formula & symmetry & system & theory & result \\
\hline
CoFeSi & - & (010) thin film, ca. 7 Å thick, outermost cobalt exchanged for zirconium & PBEsol+DMFT & largest lasting moment of a d shell in the paramagnet 1.280 μB; largest instantaneous moment of a d shell 2.092 μB; mass enhancement of the quasiparticles 2.219 \\
Co₄MnTi & F4̄3m & Al dopant on a Co site, substituted fraction x = 1/16 & PBEsol+DMFT & largest lasting moment of a d shell in the paramagnet 3.620 μB; largest instantaneous moment of a d shell 3.764 μB \\
NiSe & - & (110) thin film, ca. 9 Å thick, outermost selenium exchanged for sulfur & PBEsol+DMFT & largest lasting moment of a d shell in the paramagnet 0.621 μB; largest instantaneous moment of a d shell 1.095 μB; mass enhancement of the quasiparticles 2.290 \\
TcKCl₃ & Cc & - & PBEsol+DMFT & largest lasting moment of a d shell in the paramagnet 0.040 μB; largest instantaneous moment of a d shell 1.530 μB \\
Mn3Fe2Ge3 & Fmmm & - & PBEsol+DMFT & largest lasting moment of a d shell in the paramagnet 2.685 μB; largest instantaneous moment of a d shell 3.025 μB \\
Ti3Ni3Ge2Si & P-62m & - & PBEsol+DMFT & largest lasting moment of a d shell in the paramagnet 0.151 μB; largest instantaneous moment of a d shell 1.634 μB \\
Nb₃Se & Pm3̄n & - & PBEsol+DMFT & largest lasting moment of a d shell in the paramagnet 0.057 μB; largest instantaneous moment of a d shell 1.723 μB; mass enhancement of the quasiparticles 1.087 \\
FeRhCoGa & F-43m & - & PBEsol+DMFT & largest lasting moment of a d shell in the paramagnet 2.808 μB; largest instantaneous moment of a d shell 2.965 μB \\
Ga₄Mn₂Y(101) surface & I4/mmm & 8.0 Å thick film & PBEsol+DMFT & largest lasting moment of a d shell in the paramagnet 3.726 μB; largest instantaneous moment of a d shell 3.842 μB \\
SnNbCa & I4/mmm & - & PBEsol+DMFT & largest lasting moment of a d shell in the paramagnet 0.136 μB; largest instantaneous moment of a d shell 1.773 μB; mass enhancement of the quasiparticles 1.108 \\
VSe₂ & P6₃/mmc & neutral vacancy on the vanadium sublattice (site 1 of 2), simulation box of 36 atoms & PBEsol+DMFT & largest lasting moment of a d shell in the paramagnet 0.636 μB; largest instantaneous moment of a d shell 1.929 μB \\
beta-Ga2Se3 & Cc & Nb substituting for Ga (site 2 of 2), 1 in 12 & PBEsol+DMFT & largest lasting moment of a d shell in the paramagnet 1.759 μB; largest instantaneous moment of a d shell 2.192 μB \\
L10 CoPt & P4/mmm & - & PBEsol+DMFT & largest lasting moment of a d shell in the paramagnet 1.239 μB; largest instantaneous moment of a d shell 1.786 μB \\
ZnNi₃Si₂ & P6/mmm & neutral Zn on the Si site, simulation box of 36 atoms & PBEsol+DMFT & largest lasting moment of a d shell in the paramagnet 0.052 μB; largest instantaneous moment of a d shell 0.955 μB \\
Ge2As2Te5 & P-3m1 & Cr substituting for Ge, 1 in 8 & PBEsol+DMFT & largest lasting moment of a d shell in the paramagnet 4.016 μB; largest instantaneous moment of a d shell 4.138 μB \\
CsVSe2 & C2/c & (100) surface, 10.5 Å film & PBEsol+DMFT & largest lasting moment of a d shell in the paramagnet 1.669 μB; largest instantaneous moment of a d shell 2.318 μB; mass enhancement of the quasiparticles 3.334 \\
Fe3Ge & Pm-3m & Mn substituting for Fe, 1 in 24 & PBEsol+DMFT & largest lasting moment of a d shell in the paramagnet 2.774 μB; largest instantaneous moment of a d shell 3.138 μB \\
Pt₁₂CrMn₃ & Im3̄m & - & PBEsol+DMFT & largest lasting moment of a d shell in the paramagnet 3.911 μB; largest instantaneous moment of a d shell 4.025 μB \\
Pd₂Co & I4/mmm & - & PBEsol+DMFT & largest lasting moment of a d shell in the paramagnet 1.862 μB; largest instantaneous moment of a d shell 1.993 μB \\
Mg2FeRh4Ge & P4/mmm & neutral Rh-on-Mg antisite (site 2 of 2), 32-atom cell & PBEsol+DMFT & largest lasting moment of a d shell in the paramagnet 3.049 μB; largest instantaneous moment of a d shell 3.164 μB \\
Zn₂NiO₄ & Imma & Cd dopant on a Zn site (6-fold site), substituted fraction x = 1/8 & PBEsol+DMFT & largest lasting moment of a d shell in the paramagnet 0.301 μB; largest instantaneous moment of a d shell 1.235 μB \\
CrN₂(112̄0) surface & P6̄m2 & 5.4 Å thick film & PBEsol+DMFT & largest lasting moment of a d shell in the paramagnet 2.910 μB; largest instantaneous moment of a d shell 3.236 μB \\
Co₅Pt₄Mn & P4/m & - & PBEsol+DMFT & largest lasting moment of a d shell in the paramagnet 3.388 μB; largest instantaneous moment of a d shell 3.600 μB \\
A15 GaNb₃ & - & - & PBEsol+DMFT & largest lasting moment of a d shell in the paramagnet 0.197 μB; largest instantaneous moment of a d shell 1.736 μB; mass enhancement of the quasiparticles 1.135 \\